Calculated properties

formula  case  method  remark  result
TiN(111), with a full layer of O in the places of the next N, and H on one O in three, carrying the product of O-H* + Ru(EtCp)2 → O-Ru(EtCp)* + EtCpH  reaction Ru(EtCp)* + H2 → RuH(EtCp)* + H* (with that H on an atom that held the fragment), 10 Pa gas pressure, 0.93 nm² cell  transition-state theory on optB88-vdW//r²SCAN+rVV10  not checked against measurements; the precursor's own reaction is doubtful; the product can fall back, so it assumes a further step that takes 1 s; the reference surface relaxed to a lower form  log10 of the net rate per site in s⁻¹, ignoring competing reactions (150 °C) -16.3; log10 of the net rate per site in s⁻¹, ignoring competing reactions (250 °C) -15.3; log10 of the net rate per site in s⁻¹, ignoring competing reactions (350 °C) -14.6; log10 of the net rate per site in s⁻¹, ignoring competing reactions (450 °C) -14.1
Si(100)-(2×1), with one NH2 and one H on each dimer, and every NH2 on the same side of the row  tetrakis(ethylmethylamido)hafnium adsorbed, 1.18 nm² cell  transition-state theory on rev-vdW-DF2//r²SCAN+rVV10  not checked against measurements; crowded by its periodic images  log10 of the rate constant of molecular desorption in s⁻¹ (150 °C) 12.2
OH-terminated amorphous Ta2O5 (4.7 OH nm⁻²)  reaction [C4H10O3P]* + Ru(tmm)(CO)3 → [C4H10O3P]Ru(tmm)(CO)2* + CO (Ru(tmm)(CO)3 = tricarbonyl(trimethylenemethane)ruthenium) at a full inhibitor layer of butylphosphonic acid (bound by BuPO3H2 + OH* → PC4H10O3* + H2O; 4.7 per nm²), 10 Pa gas pressure, 1.27 nm² cell  transition-state theory on optB88-vdW//r²SCAN+rVV10  not checked against measurements; a higher saddle may lie on the way; from a constrained structure, not a true saddle; one patch of a glass that a learned potential made; the slab has a lower form; with estimated vibrations  Arrhenius activation energy of the reaction from the adsorbed state (250 °C) 2.73 eV; log10 of the rate constant of the reaction from the adsorbed state in s⁻¹ (250 °C) -13.5; log10 of the reverse rate constant in s⁻¹ (250 °C) 10.4; log10 of the reaction probability per collision (250 °C) -25.3
clean (110) surface of tungsten  bis(tert-butylimido)bis(dimethylamido)molybdenum adsorbed on a full inhibitor layer of aniline (bound by aniline → C6H6N* + ½ H2; 2.7 per nm²), less one molecule per cell,, 1.48 nm² supercell  r²SCAN+rVV10  not checked against measurements  molecular adsorption energy (negative if bound) -1.25 eV
OH-terminated amorphous SiO2 (4.1 OH nm⁻²)  reaction O-[C3H9Si]* + Si(OH)(OtBu)3 → O-Si(OtBu)3* + [C3H9Si]OH (Si(OH)(OtBu)3 = tris(tert-butoxy)(hydroxy)silane) at a full inhibitor layer of (dimethylamino)trimethylsilane (bound by SiMe3(NMe2) + H* → SiC3H9* + C2H7N; 2.8 per nm²), less one molecule per cell,, 10 Pa gas pressure, 1.45 nm² cell  transition-state theory on r²SCAN+rVV10  not checked against measurements; a higher saddle may lie on the way; one patch of a glass that a learned potential made; the slab has a lower form; with estimated vibrations  log10 of the prefactor of the reaction from the adsorbed state in s⁻¹ (250 °C) 12.0; log10 of the rate constant of the reaction from the adsorbed state in s⁻¹ (250 °C) -19.8
bare Ru(0001)  bis(cyclopentadienyl)cobalt adsorbed on a full inhibitor layer of (dimethylamino)trimethylsilane (bound by SiMe3(NMe2) → SiC5H14N* + ½ H2; 1.9 per nm²), less one molecule per cell,, 1.57 nm² cell, gas at 10 Pa  transition-state theory on r²SCAN+rVV10  not checked against measurements; with estimated vibrations  log10 of the equilibrium fractional coverage by the intact molecule, ignoring reactions (250 °C) 0.0
clean (110) surface of molybdenum  reaction MoF6 → MoF4* + F* + F* at a full inhibitor layer of trimethoxy(propyl)silane (bound by Si(nPr)(OMe)3 → SiC5H13O2* + CH2O* + ½ H2; 2.0 per nm²), 1.54 nm² supercell  optB88-vdW//r²SCAN+rVV10  not checked against measurements; the inhibitors move aside, over an unknown barrier  reaction energy (from the separated reactants to the adsorbed products) -3.04 eV
hydroxylated hexagonal La2O3(0001), with 10.0 OH per nm²  reaction Ru(tmm)(CO)3 → RuC7H6O3* (in which the surface's O-H bond parts; Ru(tmm)(CO)3 = tricarbonyl(trimethylenemethane)ruthenium) at a full inhibitor layer of aniline (bound by aniline + OH* → C6H6N* + H2O; 3.3 per nm²), less one molecule per cell,, 1.20 nm² cell, gas at 10 Pa  transition-state theory on rev-vdW-DF2//r²SCAN+rVV10  not checked against measurements; the slab has a lower form; the surface has many forms, and lower ones may exist; with estimated vibrations  Arrhenius activation energy of the reaction from the adsorbed state (250 °C) 0.93 eV; log10 of the rate constant of the reaction from the adsorbed state in s⁻¹ (250 °C) 3.4; log10 of the forward rate per site in s⁻¹, ignoring the reverse reaction (250 °C) -4.9
chlorinated monoclinic HfO2(-111) surface with 2.3 terminal and 6.9 bridging Cl atoms per nm²  reaction Cl* + aniline → NHPh* + HCl, 1.31 nm² supercell  HSE06-D3(BJ)//r²SCAN+rVV10  r2SCAN+rVV10 missed its lab check on barriers; a lower path may exist; includes the strain of a crowded layer; the saddle may be that of another motion  activation barrier (from the adsorbed state) 1.44 eV; transition-state energy (relative to the separated reactants) 0.69 eV
wurtzite CoO(0001) with 5.7 bridging OH per nm² (a model of cobalt's native oxide)  reaction O-[C6H11]* + Ru(EtCp)2 → O-Ru(EtCp)* + [C6H11]EtCp* (Ru(EtCp)2 = bis(ethylcyclopentadienyl)ruthenium) at a full inhibitor layer of 3-hexyne (bound by hexyne + H* → C6H11*; 2.8 per nm²), less one molecule per cell,, 1.40 nm² cell, gas at 10 Pa  transition-state theory on r²SCAN+rVV10  not checked against measurements; a higher saddle may lie on the way; an unconfirmed saddle; with estimated vibrations  log10 of the prefactor of the reaction from the adsorbed state in s⁻¹ (250 °C) 12.1; log10 of the rate constant of the reaction from the adsorbed state in s⁻¹ (250 °C) -19.7
OH-terminated amorphous Al2O3 (7.2 OH nm⁻²)  reaction MoCl5 → MoCl4* + Cl* at a full inhibitor layer of phenylphosphonic acid (bound by PhPO3H2 + OH* → PC6H6O3* + H2O; 3.6 per nm²), less one molecule per cell,, 10 Pa gas pressure, 1.11 nm² cell  transition-state theory on HSE06-D3(BJ)//r²SCAN+rVV10  not checked against measurements; an unconfirmed saddle; one patch of a glass that a learned potential made; the product can fall back, so it assumes a further step that takes 1 s; the reference layer relaxed to a lower form; the slab has a lower form; with estimated vibrations  log10 of the net rate per site in s⁻¹, ignoring competing reactions (250 °C) -20.1; log10 of the net rate per site in s⁻¹, ignoring competing reactions (400 °C) -18.7; log10 of the net rate per site in s⁻¹, ignoring competing reactions (550 °C) -17.8
bare WC(0001), W-terminated  MoO2Cl2 adsorbed, 0.88 nm² supercell  transition-state theory on rev-vdW-DF2//r²SCAN+rVV10  not checked against measurements; a bond of the adsorbed molecule is much longer than in the gas; a lower, reacted state exists; a structure isn't fully relaxed  Arrhenius activation energy of molecular desorption (250 °C) 3.97 eV; log10 of the rate constant of molecular desorption in s⁻¹ (150 °C) -29.1; log10 of the rate constant of molecular desorption in s⁻¹ (250 °C) -20.1; log10 of the rate constant of molecular desorption in s⁻¹ (350 °C) -13.9; log10 of the rate constant of molecular desorption in s⁻¹ (450 °C) -9.5
amorphous RuO2 film on Ru(0001) bearing 3.8 OH/nm² (model of the native oxide on Ru)  reaction AlMe2(OiPr) → C5H12AlO* + H* (by C-H scission; AlMe2(OiPr) = isopropoxodimethylaluminium), 1.57 nm² supercell  r²SCAN+rVV10  this method missed its lab check on barriers; a structure isn't fully relaxed; one patch of a glass that a learned potential made; other bonds change too; the reference surface relaxed to a lower form  transition-state energy (relative to the separated reactants) -1.07 eV
clean (111) surface of copper  reaction [C5H7O2]* + HfCp(OMe)3 → OMe* + [C5H7O2]Hf(C5H5)(OMe)2* (HfCp(OMe)3 = (cyclopentadienyl)trimethoxohafnium) at a full inhibitor layer of acetylacetone (enol) (bound by Hacac → C5H7O2* + ½ H2; 2.7 per nm²), 10 Pa gas pressure, 1.48 nm² cell  transition-state theory on rev-vdW-DF2//r²SCAN+rVV10  not checked against measurements; a higher saddle may lie on the way; a product has no bond to the surface, and might desorb; an unconfirmed saddle; with estimated vibrations  log10 of the reverse rate constant in s⁻¹ (250 °C) 0.0
bare Rh(111)  reaction MoO2Cl2 → MoO2Cl* + Cl* at a full inhibitor layer of aniline (bound by aniline → C6H6N* + ½ H2; 3.0 per nm²), 0.99 nm² cell  rev-vdW-DF2//r²SCAN+rVV10  not checked against measurements; its electronic state is in doubt; r2SCAN+rVV10's magnetism here may be an artefact  transition-state energy (relative to the separated reactants) -0.07 eV; activation barrier (from the adsorbed state) 0.80 eV; reaction energy (from the separated reactants to the adsorbed products) -0.83 eV
bare Rh(111) vs. methylated amorphous SiO2 standing in for SiOCH, σ(Si-CH3) = 2.8 nm⁻², σ(OH) = 1.4 nm⁻²  initial uptake of bis(ethylcyclopentadienyl)ruthenium with no inhibitor, 10 Pa precursor partial pressure  transition-state theory on rev-vdW-DF2//r²SCAN+rVV10 (no better than guessing on published processes)  this method missed its lab check on sticking probabilities; first steps on ideal surfaces, not a film's selectivity; one patch of a glass that a learned potential made; the slab may have a lower form; this approach missed its lab check on selectivity; uptake on Rh(111) may be too high; uptake on SiOCH may be too high  log10 of the uptake rate on Rh(111) over that on SiOCH (250 °C) 17.8; log10 of the uptake rate on Rh(111) over that on SiOCH (350 °C) 15.0
W(110), with half a layer of O in threefold hollows (2×1) versus amorphous HfO2 with 6.7 OH per nm²  initial uptake of MoO2Cl2 with no inhibitor, precursor at 10 Pa  transition-state theory on r²SCAN+rVV10 (no better than guessing on published processes)  this method missed its lab check on sticking probabilities; first steps on ideal surfaces, not a film's selectivity; one patch of a glass that a learned potential made; this approach missed its lab check on selectivity  log10 of the uptake rate on O-covered W over that on HfO2 (250 °C) 0.0; log10 of the uptake rate on O-covered W over that on HfO2 (400 °C) 0.0; log10 of the uptake rate on O-covered W over that on HfO2 (550 °C) -0.9
amorphous WO3 with 4.1 OH per nm² (a model of tungsten's native oxide), carrying the product of Ru(PhEt)(Et-chd) → Ru(PhEt)* + Et-chd  reaction Ru(PhEt)* + H2 → Ru(H2)* + PhEt, 1.46 nm² supercell  r²SCAN+rVV10  one patch of a glass that a learned potential made; the precursor's own reaction is doubtful  length of the new Ru-H bond in the product 1.68 Å
clean (0001) surface of cobalt  dicarbonyl(cyclopentadienyl)(ethyl)ruthenium adsorbed, 0.84 nm² supercell  optB88-vdW//r²SCAN+rVV10  not checked against measurements  molecular adsorption energy (negative if bound) -1.93 eV